Simulation summary

We ran r2SCAN+rVV10 on CsSnSbTe3 (P2_1/m, No. 11) and found that its shear modulus is 12 GPa and its Young's modulus E is 30 GPa. When Hf2InB (P6_3/mmc, No. 194) is calculated with DFT-r2SCAN, the shear modulus is 72 GPa and the Young's modulus E is 177 GPa. When Cd7P10 (Fdd2, No. 43) is calculated with r2SCAN+rVV10, the shear modulus is 32 GPa and the Young's modulus E is 82 GPa. We ran DFT-r2SCAN on Zr2TiC3 (P-3m1, No. 164) and found that its shear modulus is 172 GPa and its Young's modulus E is 416 GPa. We ran DFT-r2SCAN on langasite-type La3Ga5SnO14 and found that its shear modulus is 47 GPa and its Young's modulus E is 127 GPa. When Fe3Rh4Si (R-3m, No. 166) is calculated with DFT-r2SCAN, the shear modulus is 35 GPa and the Young's modulus E is 100 GPa. When Rb6OBr4 (R-3c, No. 167) is calculated with r2SCAN+rVV10, the shear modulus is 9 GPa and the Young's modulus E is 22 GPa. We ran DFT-r2SCAN on Ti5VC3 (C2/m, No. 12) and found that its shear modulus is 120 GPa and its Young's modulus E is 301 GPa.